| Formula | Space group | System | Functional | Remark | Result |
|---|---|---|---|---|---|
| Sc2VC2(110) surface | C2/c, No. 15 | 9.1 Å thick | hybrid DFT (HSE06) | - | work function 2.55 eV |
| LaScGa2(110) surface | Fm-3m, No. 225 | 7.5 Å thick | DFT (r2SCAN) | - | work function 3.70 eV |
| HfNiAl | P-62m | neutral Ni vacancy (6-fold site), 27-atom cell | DFT (r2SCAN) | - | density of states within about 0.4 eV of the Fermi level 0.467 states/eV per atom |
| Ge2Bi2Se5 | - | bromine at the selenium position (next to 3 Bi) in a sheet, doped with 5% bromine | DFT (PBEsol) | doubtful | work function 4.42 eV |
| PdSeICl | P-1, No. 2 | two-dimensional (2D) nanosheet, thickness 1 layer | hybrid DFT (HSE06) | - | theoretical smallest direct gap 2.236 eV |
| TaMnGa2 | P4/mmm, No. 123 | neutral interstitial helium atom, 32-atom host supercell | r2SCAN+rVV10 | doubtful | net spin moment of the cell 26.02 μB |
| ordered Si0.5Ge0.25Sn0.25 | Fmm2, No. 42 | - | r2SCAN+SOC | doubtful: it includes the strain energy of another functional's geometry | formation energy 0.19 eV/atom |
| Zr2AgIn | P4/mmm, No. 123 | copper at the silver position, 1/8 substitution | DFT (r2SCAN) | - | substitution energy 0.06 eV |
| In2Al2PSb3 | P1, No. 1 | germanium at the antimony position (site 2 of 3), 1/12 substitution | hybrid DFT (HSE06) | doubtful: it includes the strain energy of another functional's geometry | substitution energy 1.13 eV |
| YTi2Al4 | I4/mmm, No. 139 | - | DFT (PBEsol) | - | volume 18.0 Å³/atom |
| SrCuBi | P-6m2 | (11-20) surface, 9.1 Å film | DFT (r2SCAN) | - | electron affinity 3.19 eV |
| Ba2H3I | P-3m1, No. 164 | neutral iodine vacancy, 24-atom host supercell | TASK | - | net spin moment of the cell 1 μB; largest spin moment on one atom 0.009 μB |
| GaO (gallium monoxide) | Immm, No. 71 | (010) surface plane, 9.9 Å thick | hybrid DFT (HSE06) | - | mean distance to the nearest neighbour 1.925 Å; distance between the film's outermost nuclei 7.904 Å; shortest distance between two atoms 1.892 Å |
| RbAuS2(100) surface | Cmcm, No. 63 | 8.5 Å thick | DFT (PBEsol) | - | electron affinity 3.99 eV |
| SnSiGe2 | P-3m1 | (10-10) surface, 3.6 Å film, hydrogen-capped | DFT (r2SCAN) | - | distance between the film's outermost nuclei other than H 2.390 Å; shortest distance between two atoms other than H 2.330 Å |
| Hf2Ta3Nb2C7 | R-3m, No. 166 | silicon at the carbon position (next to 3 Nb and 3 Ta), doped with 14.3% silicon | DFT (r2SCAN) | - | lattice constant a 3.179 Å; lattice constant c 59.34 Å; mean distance from the doped site to its 6 nearest neighbours 2.801 Å; change in volume per atom 7.511 % |